Computed values

Ga2In2P3As (R3m, #160) was studied in LDA, where its calculated gap between filled and empty levels equals 0.055 eV.
A neutral Ga vacancy (V_Ga) (site 3 of 3) in ordered Ga0.5Al0.5N (P3m1, #156) (supercell of 48 atoms) was studied in GGA-PBE, where its calculated gap between filled and empty levels equals 0.000 eV.